Simulation summary

MgHgSi2P4 (space group I-4) by r²SCAN -> electronic permittivity 9.74, ionic permittivity 2.96, refractive index 3.12, birefringence 0.076, reflectance below the gap 0.265, electronic polarisability 29.8 Å³ per formula unit
Ba2WMoO8 (space group I-4), T/K = 600 by r²SCAN -> cubic forces at classical thermal displacements percent of harmonic 20, four phonon percent of heat carrying phonons scattering 18, tunnelling percent of conductivity 27
Zn2TiF8 (space group C2/m) by r²SCAN -> isochoric specific heat at 298 K 0.694 J/(g K)
L10 MnPd by r²SCAN -> compliances at 0 K (S11 + S12) 6.61 1/TPa, compliances at 0 K (S13) -3.70 1/TPa, compliances at 0 K (S33) 8.85 1/TPa